First-principles data

* the gas-phase dissociative ionization e⁻ + TeO2Cl2 → TeOCl2 + O⁺ + 2 e⁻: r2SCAN-D4//ωB97X-D3(BJ) (remark: not checked against measurements) thermochemical threshold energy at 0 K 15.79 eV
* O_i in a-Ga-Zn-O (Ga:Zn = 1:5), at a site where it rests at charge 0 as a peroxide ion, with O bonded to Zn at 2.03 Å, Zn at 2.04 Å, Zn at 2.06 Å, and O bonded to Zn at 1.93 Å, Zn at 2.10 Å: HSE06 (relaxed in HSE06) (remark: a learned potential made the glass; not checked against measurements, and a related check on crystals missed; one site in one model) transition level below conduction band (0/-1) 0.72 eV, transition level below conduction band (-1/-2) 1.15 eV, transition level above valence band (0/-2) 1.65 eV, transition level above valence band (0/-1) 1.87 eV, transition level above valence band (-1/-2) 1.44 eV
* elementary step RuCl(CO)3* + * → RuCl(CO)2* + CO* on Ru(0001): RPBE//rev-vdW-DF2 (remark: an earlier saddle may be higher) activation barrier from the adsorbed reactant 0.26 eV
* the reaction cyclo[CH2CH2CH2CH2CH]* → cyclo[CH2CH2CH2CHCH]* + H* on Al-terminated θ-CuAl2(001): optB88-vdW//rev-vdW-DF2 (remark: the same calculation in rev-vdW-DF2 missed its lab check) activation barrier from the adsorbed reactant 1.00 eV
* sinoite (N2OSi2), aluminum incorporated on the silicon sublattice, net spin 1 μB at charge 0 and 0 μB at charge -1: HISS (remark: such values missed their lab check) emission width at 0 K (electron capture at charge 0) 0.74 eV
* baddeleyite (O2Zr), complex of carbon incorporated on the oxygen sublattice and interstitial hydrogen, charge +1, on the O site with 3 Zr at 2.05 to 2.16 Å: r²SCAN Bader charge of O (one atom 1.9 Å from the defect's centre) -1.20 e, Bader charge of Zr (one atom 2.3 Å from the defect's centre, the lower in value of 2 sorts there) 2.50 e, Bader charge of Zr (one atom 2.3 Å from the defect's centre, the higher in value of 2 sorts there) 2.57 e, Bader charge of O (one atom 2.6 Å from the defect's centre) -1.29 e, Bader charge of O (one atom 2.7 Å from the defect's centre) -1.37 e, Bader charge of O (mean over 2 atoms 2.8 Å from the defect's centre) -1.36 e
* SiO2(101) (α-cristobalite, 4.9 single silanols/nm²), band of the Hf-N stretch of NH bonded to Hf and N (mixed with the skeletal bend at NH bonded to Hf and N; one mode per cell) at the reacting site after the step O-HfCl3* + N2H4 → O-HfCl2(NHNH2)* + HCl (earlier: HfCl4 binds at O-H and loses Cl as HCl), 1.6 nm² cell: rev-vdW-DF2 (remark: such values missed their lab check in r2SCAN+rVV10; the product may have lower forms) harmonic wavenumber 540 cm-1
* aqueous-phase silicon–nitrogen bond hydrolysis assisted by H3PO4 in silicon nitride modeled as the Si(NH2)3-NHSiH3 cluster, 3 further explicit waters, etchant at 1 mol/L, associative path: ωB97M-V/C-PCM//B3LYP-D4 (remark: this method missed its lab check; in ωB97M-V/SMD it lies below a neighboring minimum, so is no barrier from that side) Gibbs energy of the second transition state relative to the separated reactants (H transfer, 25 °C) 25.0 kJ/mol, Gibbs energy of the third transition state relative to the separated reactants (3 H transfers, 25 °C) 22.0 kJ/mol, Gibbs energy of the fourth transition state relative to the separated reactants (H transfer, 25 °C) -29.8 kJ/mol
* a-Ga-Zn-O (cation ratio Ga:Zn = 1:2), H atom (nearest O at 0.977 and 2.46 Å; its O has Ga at 1.91 Å (which has 4 O), Zn at 1.99 Å (4 O), Zn at 2.46 Å (5 O)) at interstitial H (charge 0; as a hydroxyl; nearest metals Ga at 2.4 Å, Zn at 2.5 Å, Ga at 2.6 Å, Zn at 2.7 Å and Zn at 2.8 Å): HSE06 on r2SCAN geometries (remark: a learned potential made the glass; this form is never the stable one in HSE06) net s spin on the atom (in its PAW sphere) -0.002 electrons
* D019 MoRh3 in P63/mmc: TASK (remark: not checked against measurements) ballistic conductance per area (across the (0001) plane) 0.873 ×10¹⁵ S/m², ballistic conductance per area (across the (10-10) plane) 0.764 ×10¹⁵ S/m², ballistic conductance per area (across the (11-20) plane) 0.769 ×10¹⁵ S/m², ballistic conductance per area (across the (10-11) plane) 0.896 ×10¹⁵ S/m², ballistic conductance per area (mean over all planes) 0.848 ×10¹⁵ S/m²
* heavily Si-doped GaN (P6₃mc) at a doping level of 6.1×10²⁰ cm⁻³ (1.39% of N replaced), periodic array of neutral dopants, at the undoped r2SCAN lattice, site symmetry 3m: r²SCAN (remark: not checked against measurements) mean nearest-neighbor distance of Si 2.229 Å, shortest nearest-neighbor distance of Si 2.210 Å, longest nearest-neighbor distance of Si 2.235 Å, displacement of Si from the lattice site 0.04 Å, magnetic moment per dopant 1 μB, mean nearest-neighbor distance of the replaced atom in the undoped host 1.948 Å
* Co(0001) (clean surface), surface Co atom (bonded to H and 9 Co, and to S of the adsorbate; 0.2 Å above the adsorbate-free surface's top heavy atom; one of 2 alike) beside reacted H2S (split into S (on Co) and 2 × H (on Co)), coverage 1.19 per nm²: r2SCAN ΔSCF on r2SCAN+rVV10 geometries (remark: other products may be lower; about the mean of a spin-split line) core-level Co 2p3/2 binding-energy shift (relative to the substrate's own line) -0.06 eV, initial-state part of the Co 2p3/2 shift (relative to the substrate's own line) -0.05 eV, final-state (screening) part of the Co 2p3/2 shift (relative to the substrate's own line) -0.01 eV
* polar orthorhombic (Pca21) HfO2, (001) film at 0% biaxial strain, uniform polarization reversal with oxygen crossing the cation planes, through Pbcm: r2SCAN+rVV10 (remark: not checked against measurements) switching barrier 169.9 meV per formula unit, spontaneous polarization (half the charge switched along c) 68.1 μC/cm²
* tetragonal P42/nmc ZrO2 with Ce substituting 6.25% of the cations, clamped to the polar phase's (111) plane at -2% biaxial strain, in its own lowest orientation, one quasi-random Zr30Ce2O64 cell: r²SCAN (remark: the same calculation in r2SCAN+rVV10 missed its lab check; the tetragonal cell has distorted in this method) energy relative to the polar Pca21 film -2.5 meV per formula unit
* gas-phase reaction Si(CH3)3(OCH3) + Si(NH2)(OSiH3)3 → Si(CH3)3(NH2) + Si(OCH3)(OSiH3)3, second reactant: a molecular model of an amino group on oxide; surface modeled: silicon oxynitride: PBE0-D3(BJ)//ωB97X-D3(BJ) (remark: not checked against measurements) reaction enthalpy at 298 K 3.0 kJ/mol
* gas-phase reaction MoH2Cp2 + Si(OH)(OSiH3)3 → MoH(OSi(OSiH3)3)Cp2 + H2, second reactant: a molecular model of a lone silanol; surface modeled: silica: ωB97X-D3(BJ) activation entropy at 298 K and 1 bar (from separated reactants, singlet path) -198.6 J/(mol K), zero-point contribution to the activation enthalpy (from separated reactants, singlet path) -6.6 kJ/mol
* cubic O3SrTi in Pm-3m, cubic, interstitial fluorine, in the growth that favours it most, with chemical potentials relative to the elements of -3.27 eV for F: r2SCAN with HSE06 band edges (remark: a lower state may be missing; not checked against measurements) formation energy with Fermi level at valence band top (charge +1) 0.84 eV, formation energy with Fermi level at valence band top (charge 0) 3.43 eV, formation energy with Fermi level at valence band top (charge -1) 4.72 eV, formation energy with Fermi level in mid gap 2.51 eV
* Si(100)-(2×1) with every dimer capped by one OH and one H, the OH groups aligned on one side of the row, Ru atom (in O3Ru; bonded to 3 O, and to Si of the surface) of reacted RuO4 (split into O2Ru (on Si) and 2 × O (on Si)), coverage 0.85 per nm²: r2SCAN on r2SCAN+rVV10 geometries (remark: other products may be lower; less sure, as electrons probably drifted into a level that the hole pulls down) Bader charge of Ru (with the core hole, counting its charge) 0.21 e, adsorbate's gain of Bader electrons with the core hole (which overstates the charge transfer) 0.82
* ScHCl2* dissociation to ScCl2* + H* on the Al3Sc(111) surface exposing both Al and Sc: harmonic transition-state theory on optB88-vdW//rev-vdW-DF2 (remark: the same calculation in rev-vdW-DF2 missed its lab check on barriers) log10 of the forward rate constant in s⁻¹ (200 °C) 11.1, log10 of the forward rate constant in s⁻¹ (300 °C) 11.5, log10 of the forward rate constant in s⁻¹ (400 °C) 11.7, log10 of the backward rate constant in s⁻¹ (300 °C, per site at unit coverages) 10.8
* interstitial O in amorphous In-Ga-Zn oxide (In:Ga:Zn = 1:1:4), Fermi level at the conduction band minimum, against ½O2: r²SCAN (remark: a learned potential made the glass; not checked against measurements, and a related check on crystals missed) standard deviation over sites of the formation energy (charge 0) 0.19 eV, standard deviation over sites of the formation energy (charge -2) 0.40 eV
* the gas-phase reaction GaH2I → GaHI + H: ωB97M-V//PBE0-D3(BJ) (remark: not checked against measurements) bond dissociation enthalpy at 298 K 320.6 kJ/mol, Gibbs energy of reaction at 298 K and 1 bar 285 kJ/mol, Gibbs energy of reaction at 500 K and 1 bar 260 kJ/mol, Gibbs energy of reaction at 700 K and 1 bar 234 kJ/mol
* dicobalt hexacarbonyl tert-butylacetylene adsorbed on fluorinated β-Ga2O3(010), with 2.9 terminal F and 8.7 bridging F per nm², coverage 0.73 per nm², intact: HSE06-D3//r2SCAN+rVV10 (remark: not checked against measurements; the surface is metastable, as it has a lower form) adsorption energy (negative if bound) -1.23 eV
* pair of neutral Mg and Ge atoms in vacuum, lowest electronic state found, relative to the separate atoms: scalar-relativistic LDA (remark: not checked against measurements) interaction energy (1.8 Å apart) 2.032 eV, interaction energy (2 Å apart) -0.082 eV, interaction energy (2.2 Å apart) -1.062 eV, interaction energy (2.4 Å apart) -1.419 eV
* bare TiN(100), reaction [C6H3N3]H* + RuO4 → [C6H3N3]ORuO2(OH)* at a full inhibitor layer of benzotriazole (bound by benzotriazole → C6H4N3* + ½ H2; 5.0 per nm²), less one molecule per cell,, 1.78 nm² cell, gas at 10 Pa: transition-state theory on optB88-vdW//r2SCAN+rVV10 (remark: not checked against measurements; the adsorbed precursor is ionized, so this holds only at about one per cell; with estimated vibrations) log10 of the rate constant of the reaction from the adsorbed state in s⁻¹ (250 °C) 2.4